Simulation summary

At the rev-vdW-DF2//r2SCAN+rVV10 level, the ligand transfer F* + AlCl2(CH3) → Cl* + AlFCl(CH3), which hands Cl to a top Hf atom (originally bonded to 5 F and 3 O) on fluorinated (-111)-oriented slab of monoclinic HfO2 with 18.3 × 10¹⁴ fluorine atoms per cm² (1.31 nm² surface cell) (remark: not checked against measurements; the starting site has a lower form; the surface is metastable, as it has a lower form) shows an E(most strongly bound state found) − E(separated reactants) of -1.29 eV.
At the RPBE//r2SCAN+rVV10 level, the ligand transfer F* + AlCl(CH3)2 → CH3* + AlFCl(CH3), which hands CH3 to a top Al atom (originally bonded to 5 F) on α-AlF3(11-20) (1.39 nm² surface cell) (remark: not checked against measurements) shows an E(most strongly bound state found) − E(separated reactants) of -1.61 eV and a reaction energy from the most stable bound state found to the separated products of 1.55 eV.